First-principles data

Within DFT-r2SCAN, KCrSe2 (space group R-3m, no. 166) is found to have an average on-site force constant of K of 39 N/m, an average on-site force constant of Cr of 147 N/m and an average on-site force constant of Se of 108 N/m.
Within DFT-r2SCAN, TlPt2S3 (space group P-3m1, no. 164) is found to have an average on-site force constant of Tl of 28 N/m, an average on-site force constant of Pt of 255 N/m and an average on-site force constant of S of 174 N/m.
Ca2CuAlO5 (space group Ima2, no. 46) was studied in DFT-r2SCAN, where its average on-site force constant of Ca equals 133 N/m, its average on-site force constant of Cu equals 291 N/m, its average on-site force constant of Al equals 434 N/m and its average on-site force constant of O equals 193 N/m.
Sc5SiS4 (space group I4/m, no. 87) was studied in DFT-r2SCAN, where its average on-site force constant of Sc equals 106 N/m, its average on-site force constant of Si equals 192 N/m and its average on-site force constant of S equals 133 N/m.
Within DFT-r2SCAN, ordered CuGaTe0.5Se1.5 (space group C2, no. 5) is found to have an average on-site force constant of Cu of 64 N/m, an average on-site force constant of Ga of 140 N/m, an average on-site force constant of Te of 147 N/m and an average on-site force constant of Se of 138 N/m.
Sm3Sb5O12 (space group I-43m, no. 217) was studied in DFT-r2SCAN, where its average on-site force constant of Sm equals 227 N/m, its average on-site force constant of Sb equals 309 N/m and its average on-site force constant of O equals 180 N/m.
Within r2SCAN+rVV10, AgCrP2S6 (space group P2/c) is found to have an average on-site force constant of Ag of 26 N/m, an average on-site force constant of Cr of 186 N/m, an average on-site force constant of P of 376 N/m and an average on-site force constant of S of 161 N/m.
BaCa2Te3 (space group P-3m1) was studied in r2SCAN+rVV10, where its average on-site force constant of Ba equals 69 N/m, its average on-site force constant of Ca equals 58 N/m and its average on-site force constant of Te equals 67 N/m.